First-principles data

Compound & Space group & Functional & Energy separation ΔE to the next valence band [eV] \\
\hline
NbON & Fdd2 & r2SCAN & 0.09 \\
BiOsSe & P21/c & r2SCAN & 0.01 \\
BaSrZnS3 & Pnma & r2SCAN+rVV10 & 0.00 \\
K2Ca(CO3)2 & R-3m & r2SCAN & 0.05 \\
ScMoO4Cl & P4/nmm & r2SCAN & 0.00 \\
K5NaH6 & C2/m & r2SCAN & 0.00 \\
Cu2BeBr4 & I-42m & r2SCAN & 0.00 \\
nitronium nitrate (N2O5) & - & r2SCAN+rVV10 & 0.00 \\
Na2Er2HfS6 & C2/m & r2SCAN & 0.00 \\
PbCPH6Br3 & Pm & r2SCAN+rVV10 & 1.17 \\
Cs2CaThS4 & P2/m & r2SCAN+rVV10 & 0.13 \\
Tl3La(BO3)4 & R32 & r2SCAN & 0.10 \\
AsS5Cl & P1 & r2SCAN+rVV10 & 0.19 \\
SrAuScTe3 & Cmcm & r2SCAN+rVV10 & 0.11 \\
Na2BaCeBr8 & P2/m & r2SCAN+rVV10 & 0.40 \\
AgZnScF6 & P-31c & r2SCAN & 0.00 \\
CrVO4-type TlPO4 & - & r2SCAN & 0.03 \\
ordered ZnTe0.8Se0.2 & P3m1 & r2SCAN+rVV10 & 0.00 \\
CsAu(NH3) & C2/c & r2SCAN & 0.93 \\
ScH2I3 & P63/mmc & r2SCAN+rVV10 & 0.34 \\
C6H3N5 & P21/c & r2SCAN+rVV10 & 0.00 \\
Ba2ScPaS6 & P21/c & r2SCAN+rVV10 & 0.00 \\
Rb2Zr(PO4)2 & P-3 & r2SCAN & 0.00 \\
CsCdIrBr6 & P312 & r2SCAN+rVV10 & 0.00 \\
rhombohedral beta-CuSCN & - & r2SCAN & 0.00 \\
Tl2CuPSe4 & I-4 & r2SCAN+rVV10 & 0.68 \\
Ba6Ti2Nb10Si8O51 & P1 & r2SCAN & 0.00 \\
Rb2H2P2O6·2H2O & P21/c & r2SCAN & 0.00 \\
AgPb2Br5 & C2/c & r2SCAN+rVV10 & 0.39 \\
Ca3Si2As4 & P21/c & r2SCAN & 0.13 \\
ScInWO6 & P-31c & r2SCAN & 0.00 \\
CaNb4O11 & P6322 & r2SCAN & 0.00 \\